According to DFT-PBEsol, orthorhombic W₃MoC₄ (Pmm2) has a volume of 10.3 Å³ per atom.